When the reaction O2* → 2 O* on Ru(10-15) precovered with 2.4 Me-amd per nm² (1.69 nm² cell, Me-amd: N,N'-dimethylacetamidinate) is calculated with harmonic transition-state theory on r²SCAN+rVV10//rev-vdW-DF2 (remark: the same calculation in rev-vdW-DF2 missed its lab check on clean surfaces' barriers; any barrier to entering the layer is left out), the decadic logarithm of the reactive sticking coefficient at 300 °C in the absence of blocking by the layer is 0.0.